DFT results

compound & symmetry & system & theory & substitution energy [eV] \\
\hline
HfAl$_2$CdO$_6$ & P$\bar{3}$m1 & Ag$_\text{Cd}$ center, 1 out of 4 & MACE-MPA-0 (machine-learned potential) & 2.7 \\